Simulation summary

lithium tantalum niobium oxide (Li2TaNbO6) (R-3, rhombohedral), (0001) in-plane biaxial strain of +3% by PBE -> total energy per atom referenced to zero strain 13.31 meV atom⁻¹, mean in-plane stress σ_∥ (positive = tensile) 6.564 GPa